Simulation summary

Crystal & Space group & System & Theory & Remark & Result \\
\hline
YAl3N4 & Cm & Si on N's site, an ordered alloy, on the 2a site with 4 Al neighbours at a mean 2.02 Å & DD-RSH-CAM & this charge state isn't settled & r_min(Si–Al), charge state q = -1 2.38 angstrom; silicon displacement from the lattice site in the -1 charge state 0.16 angstrom \\
AlN & - & Si incorporated on the N sublattice (Si_N) & HSE06 & - & r_min(Si–Al), charge state q = 0 2.22 angstrom; silicon displacement from the lattice site in the 0 charge state 0.11 angstrom; r_min(Si–Al), charge state q = -1 2.19 angstrom; silicon displacement from the lattice site in the -1 charge state 0.02 angstrom \\